Task: estimate the DFT (r2SCAN) result for DyCu4Al8 (I4/mmm, #139) (face: (0 0 1)).
Answer: relative area of the {001} form in the equilibrium morphology 1 %

Q: What does DFT (r2SCAN) give for a (141) slab of W2Mo2C3 (Pmn2_1, #31)?
A: The specific surface energy is 3.27 J/m².

Task: estimate the r2SCAN+rVV10 result for a (130) slab of YSc2Ge6SbTe12 (C2/m, #12).
Answer: specific surface energy 0.48 J/m²

Task: estimate the r2SCAN+rVV10 result for KTaO3 (Pm-3m, #221).
Answer: modulus of rigidity 137 GPa and Young's modulus E 339 GPa
In experiments on KTaO3 (Pm-3m), the shear modulus is 124 GPa and the Young's modulus is 316 GPa.